Computed values

KCs2As (P63/mmc) | r2SCAN+rVV10 | net spin moment: 0.00 μB per atom
Mn6CdLi7S7Br7 (P3) | r2SCAN+U+rVV10 | spin-spiral energy gain over the lowest collinear state: 2.8 meV per magnetic atom | spin-spiral rotation angle per unit length: 352 ° per nm | real-space periodicity of the spiral magnetic order: 10 Å | angular deviation δθ from collinearity for the nearest twisted spin pair in the magnetic spiral: 89 degrees
FeNaSe2 (C2/c) | HSE06 hybrid DFT | calculated energy band gap: 1.68 eV
Al2Fe6Ti2ScY (Pm) | r2SCAN meta-GGA | heat of formation: -0.19 eV per atom
NbGaCoS4 (P-4m2) | r2SCAN+rVV10 | volume: 17.4 Å^3/atom
FeTiSi (Pnma) | r2SCAN meta-GGA | maximum magnetic moment on an individual atom: 2.21 Bohr magnetons | magnetisation μ0M: 0.58 T | abs(P(EF)): 48 % | energy of the lowest non-ferromagnetic order relative to the ferromagnetic state: 23 meV per magnetic atom
Ti4Ru3Cu3 (P21/m) | r2SCAN meta-GGA | heat of formation: -0.54 eV per atom
TbTiTaN4 (Pbca) | r2SCAN+rVV10 | heat of formation: -1.73 eV per atom
MnNiAs (Pnma) | r2SCAN meta-GGA | spin-spiral energy gain over the lowest collinear state: 0.0 meV per magnetic atom | spin-spiral rotation angle per unit length: 0 ° per nm | angular deviation δθ from collinearity for the nearest twisted spin pair in the magnetic spiral: 0.00 degrees
C14 Laves phase Fe2Nb, double counting: fixed, bands: pbesol, kelvin: 600 | PBEsol+DMFT at 600 K with a fixed double counting, paramagnetic | DMFT gap in the paramagnetic phase: 0.0 eV | DMFT quasiparticle mass enhancement m*/mb: 1.87 | Sommerfeld coefficient γ per formula unit from DMFT: 19.5 mJ/(mol K²) | max. long-lived local moment mz (DMFT, PM phase): 0.78 Bohr magnetons | largest unscreened (instantaneous) local moment along one axis within DMFT: 2.00 Bohr magnetons
CuFeSc2O6 (Pmmn) | r2SCAN+U | maximum magnetic moment on an individual atom: 3.91 Bohr magnetons | magnetisation μ0M: 0.00 T | energy of the lowest non-ferromagnetic order relative to the ferromagnetic state: -119.1 meV per magnetic atom
Os2RuO6 (Pnnm) | r2SCAN meta-GGA | bulk modulus K: 284 GPa
Ba3HfO5 (P21/m) | r2SCAN meta-GGA | ρ: 6.82 g/cm3 | decomposition energy (negative if stable): 55 meV atom⁻¹ | cohesion energy: 6.18 eV per atom
TiCrCuO4 (C2/m) | r2SCAN+U (remark: the magnetic order is undecided) | net spin moment: 0.43 μB per atom
Ga5Ca4As (P21/m) | r2SCAN meta-GGA | net spin moment: 0.00 μB per atom
Ag2RhF6 (P42/mnm) | HSE06 hybrid DFT | calculated direct gap Eg^dir: 0.96 eV
NbP2 (P21/c), no spin | r2SCAN+rVV10 | volume: 16.0 Å^3/atom
BePtIr4Sc2B2 (P4/mbm) | r2SCAN meta-GGA | heat of formation: -0.86 eV per atom
ZnLaPO (P4/nmm) | r2SCAN meta-GGA | net spin moment: 0.00 μB per atom
Au3Os5Ta24 (P4/mmm) | r2SCAN meta-GGA | heat of formation: -0.14 eV per atom
Ti5Ge (P21/m) | r2SCAN meta-GGA | volume: 16.6 Å^3/atom
AlGaHo (C2/m), non-spin-polarized | r2SCAN meta-GGA | heat of formation: -0.64 eV per atom
Zn2O (Cmc21) | r2SCAN meta-GGA | volume: 13.1 Å^3/atom
YLaB8 (P42/mnm) | r2SCAN meta-GGA | net spin moment: 0.00 μB per atom